Calculated properties

GeS<sub>2</sub> (amorphous), one Ar atom by r2SCAN+rVV10 (remark: not checked against measurements; a learned potential made the glass; in some cells the top is approximate, as no saddle converged, or what the saddle joins is unconfirmed, or the barrier is only a lower bound for its path) => median permeation activation energy E<sub>P</sub> (5 cells, maximum along the most favorable pathway through the glass, measured from the free gas) 0.56 eV, ZPE-corrected permeation barrier (highest point on the lowest-barrier path through the glass, relative to the free gas, median of 5 cells) 0.58 eV, median of E<sub>TS</sub> − E<sub>min</sub> for diffusion over 5 cells (TS: highest point of the easiest path through the glass, min: lowest-energy site) 0.78 eV, ZPE-corrected diffusion barrier (highest point on the lowest-barrier path through the glass, relative to the most stable site, median of 5 cells) 0.79 eV
CH<sub>3</sub>CHCH<sub>2</sub> adsorbed on Ru/Si-terminated CsCl-type RuSi(110) by rev-vdW-DF2 => minimum bond length from adsorbed-species carbon to surface ruthenium 2.28 Å, max. C-H bond length (adsorbate) 1.10 Å, longest carbon-carbon bond length in the adsorbate 1.50 Å